Computed values

PBE gives the (010) surface of YAlGe in Cmcm (10.3 Å film) (remark: doubtful) a near-Fermi-level density of states (DOS, window half-width ≈ 0.2 eV) of 0.392 states/eV per atom.
RPBE predicts that TiGeSi in C2/c has a near-Fermi-level density of states (DOS, window half-width ≈ 0.2 eV) of 0.375 states/eV per atom.